First-principles data

## inverse perovskite Ba3PbO, (110) surface
PBE results
E_surf: 0.42 J m⁻²

## KNa(N3)2 (space group No. 12), (100) surface
r2SCAN+rVV10 results
E_surf: 0.23 J m⁻²